DFT results

orthorhombic SnAgCuY2 (Amm2, no. 38) (P = 2 GPa) was studied in DFT (PBEsol) (remark: without LO-TO splitting), where its highest Γ-point phonon frequency equals 200 cm-1.
Within r2SCAN meta-GGA, cubic ZnAu3 (Pm-3m, no. 221) (remark: without LO-TO splitting) is found to have a highest Γ-point phonon frequency of 144 cm-1.
Within r2SCAN meta-GGA, trigonal Al6P5Sb (P3m1, no. 156) is found to have a density ρ of 2.774 g/cm³, a ⟨dNN⟩ of 2.397 angstrom, an a of 3.942 angstrom, a unit-cell parameter c of 19.51 angstrom and a mean bond length between the Al site and its 4 nearest neighbours of 2.425 angstrom.
orthorhombic BiSc4As2Te (Cmmm, no. 65) was studied in PET-MAD-S 1.6 (machine-learned potential), where its volume equals 23.4 Å³/atom.